Formula; Theory; Initial-state Hf-C bond length for the ligand that is lost [angstrom]; Σ(Wiberg-Mayer bond orders) to the leaving ligand; Inverse compliance constant of the breaking bond [N/m]; QTAIM charge of the leaving ligand in the reactant [e]; Vertical bond dissociation energy, electronic energy only [kJ/mol]
gas-phase reaction Hf(CH2tBu)Cl3 → HfCl3 + CH2tBu; PBE0-D3(BJ); 2.167; 0.90; 203; -0.47; 366